Computed values

Na4FeO4 (space group P-1) / r2SCANh / electronic band gap (r2SCANh hybrid meta-GGA) 2.08 eV / minimum direct gap minus fundamental gap from r2SCANh 0.00 eV
Ni16SnSi15O48 (space group P1) / r2SCANh / electronic band gap (r2SCANh hybrid meta-GGA) 4.05 eV
triclinic Zn₂FeTi₂SbP₆O₂₄ (space group P1) / r2SCANh / electronic band gap (r2SCANh hybrid meta-GGA) 0.50 eV / minimum direct gap minus fundamental gap from r2SCANh 0.00 eV
rhombohedral MnZnF₆ (space group R3̄) / r2SCANh / electronic band gap (r2SCANh hybrid meta-GGA) 4.24 eV / minimum direct gap minus fundamental gap from r2SCANh 0.00 eV
NiSi64 (space group R-3m) / r2SCANh / electronic band gap (r2SCANh hybrid meta-GGA) 0.95 eV
triclinic Mo₆Gd₃SbO₂₄ (space group P1) / r2SCANh / electronic band gap (r2SCANh hybrid meta-GGA) 3.53 eV / minimum direct gap minus fundamental gap from r2SCANh 0.03 eV